NaAgBi2W4O16 (Cm, No. 8) by DFT (r2SCAN) => ΔE_mix vs. C2/m AgBiW2O8 and C2/m NaBiW2O8 0.380 meV/atom